ωB97M-V//r2SCAN+rVV10 run on SiH2Cl2 on the monoclinic ZrO2(-111) facet, hydroxylated with 2.3 terminal and 2.3 bridging OH per nm² and carrying 2.3 H2O per nm², associative (non-dissociative) adsorption at 0.75 nm⁻² (remark: not checked against measurements; partly dissociated, with a bond stretched by over 18%; at best metastable, as a reacted form is lower in r2SCAN+rVV10; a bond of the surface opens) finished: adsorption energy (negative if bound) = -1.45 eV